First-principles data

C2OTi3 (space group C2/m), neutral vacancy on the titanium sublattice (VTi) (site 2 of 2), 36-atom supercell, elemental reference states
functional: BEEF-vdW
remark: doubtful: it includes the strain energy of another functional's geometry
E_f: 4.58 eV

intermetallic Fe5Rh (space group C2/m), (100) face, slab thickness = 8.6 Å
functional: r2SCAN+rVV10
remark: doubtful: it includes the strain energy of another functional's geometry
surface energy: 2.81 J/m^2

TiNb5Mo6 (space group Immm)
functional: GGA-PBEsol
Θ_D (elastic): 362.4 K

Ca2Au6Sb, (10-10) film, about 11 Å thick (on the ordered crystal's own axes), with Ag for the outermost Au
functional: GGA-PBEsol
work function Φ: 3.53 eV

Ba2H2S (space group P-3m1)
functional: r²SCAN
atomic volume: 25.9 Å³/atom

yttrium copper aluminum silicide (Y3CuAl3Si2) (space group P-62m), (10-10) face, slab thickness = 17.8 Å
functional: r2SCAN+SOC
DOS within ~0.2 eV of E_F: 0.401 states/eV per atom

intermetallic Au5Ag, (10-10)-oriented slab, ~9 Å thick ({11-20} of the parent hexagonal lattice), outermost Au replaced by Mg
functional: r²SCAN
remark: doubtful
DOS within ~0.2 eV of E_F: 0.344 states/eV per atom

intermetallic WIr2Al, (110)-oriented slab, t ≈ 10 Å, outermost Al atoms replaced with Ag
functional: HSE
remark: doubtful
work function Φ: 5.02 eV

AlCV2 MAX phase
functional: vdW-DF2
DOS within ~0.4 eV of E_F: 0.564 states/eV per atom

hafnium zirconium niobium nitride (HfZrNb2N4) (space group P3m1), substitutional bismuth on the niobium site (BiNb) (site 1 of 2), sublattice concentration 1/8
functional: MACE-MPA-0 (machine-learned potential)
ΔE_sub: 6.19 eV

intermetallic Sc3MnNi2 (space group P4/mmm)
functional: HSE
remark: doubtful: it includes the strain energy of another functional's geometry
enthalpy of formation: -0.34 eV/atom

intermetallic Sc4ZrPd5 (space group P4/mmm)
functional: MACE-MPA-0 (machine-learned potential)
remark: without LO-TO splitting
highest-frequency Γ mode without LO–TO splitting: 206 cm^-1

Ag3Au10Ga9In2La6 (space group C2), close dopant pair
functional: HSE
remark: doubtful: it includes the strain energy of another functional's geometry
pair interaction energy (negative = attractive): 0.159 eV

As2Ni7Te (space group I4/mmm), (100) face, slab thickness = 7.6 Å
functional: HSE
remark: doubtful: it includes the strain energy of another functional's geometry
surface energy: 0.93 J/m^2

intermetallic Ag3Cu4 (space group R3), substitutional gold on the copper site (AuCu) (site 1 of 2), sublattice concentration 1/16
functional: HSE
DOS within ~0.4 eV of E_F: 0.230 states/eV per atom

titanium telluride (Ti2Te3) (space group C2/m), (001) face, slab thickness = 17.3 Å
functional: HSE
remark: doubtful: it includes the strain energy of another functional's geometry
surface energy: 0.24 J/m^2